At the r2SCAN meta-GGA level, an As-for-Si substitution in CaRh2GaSi (space group I4mm) (1 in 5) shows a length of lattice vector a of 4.151 angstrom, a c-axis length of 10.14 angstrom, a ⟨d⟩ from the doped site to its 5 NNs of 2.454 angstrom and a lattice volume change on a per-atom basis of 0.600 %.